Q: What does DD-RSH-CAM give for Pd replacing B in monoclinic Al7 B1 N8 (Cm) (atomically ordered alloy)?
A: The nearest-neighbour distance d_NN of Pd (neighbour: N), charge +2 is 1.96 Å, the off-centre displacement of the Pd atom at charge +2 is 0.24 Å, the nearest-neighbour distance d_NN of Pd (neighbour: N), charge +1 is 2.00 Å, the off-centre displacement of the Pd atom at charge +1 is 0.21 Å, the nearest-neighbour distance d_NN of Pd (neighbour: N), charge 0 is 2.10 Å and the off-centre displacement of the Pd atom at charge 0 is 0.11 Å.

Task: estimate the r²SCAN result for the Pd interstitial in monoclinic ordered Ga₀.₁₂₅Al₀.₈₇₅N (Cm) (atomically ordered alloy).
Answer: nearest-neighbour distance d_NN of Pd (neighbour: N), charge +4 2.08 Å, nearest-neighbour distance d_NN of Pd (neighbour: N), charge +3 2.14 Å, nearest-neighbour distance d_NN of Pd (neighbour: N), charge +2 2.10 Å, nearest-neighbour distance d_NN of Pd (neighbour: N), charge +1 2.03 Å, nearest-neighbour distance d_NN of Pd (neighbour: N), charge 0 2.03 Å and nearest-neighbour distance d_NN of Pd (neighbour: N), charge -1 2.01 Å

Q: What does DD-RSH-CAM give for Pd replacing Sc in monoclinic ordered Sc₀.₁₂₅Al₀.₈₇₅N (Cm) (atomically ordered alloy)?
A: The nearest-neighbour distance d_NN of Pd (neighbour: N), charge +3 is 1.90 Å, the off-centre displacement of the Pd atom at charge +3 is 0.03 Å, the nearest-neighbour distance d_NN of Pd (neighbour: N), charge +2 is 1.93 Å, the off-centre displacement of the Pd atom at charge +2 is 0.05 Å, the nearest-neighbour distance d_NN of Pd (neighbour: N), charge +1 is 1.98 Å and the off-centre displacement of the Pd atom at charge +1 is 0.01 Å.